Compound, Symmetry, Case, Method, DOS within ~0.4 eV of EF [states/eV per atom]
BaAu2Bi4, P42/mnm, "Mg substituting for Bi, 12.5% Mg", r²SCAN, 0.406